[PET-MAD-S 1.6 (machine-learned potential)] MgHF (I4_1md): energy relative to the Pmn21 order = -7.311 meV/atom
[N12-SX] Mg2TiSiN4 (Pmc2_1) (remark: doubtful: it includes the strain energy of another functional's geometry): energy relative to the Pmn21 order = -13.14 meV/atom
[AM05] AgInS2 (Ama2) (remark: doubtful: it includes the strain energy of another functional's geometry): energy relative to the Pmn21 order = -27.88 meV/atom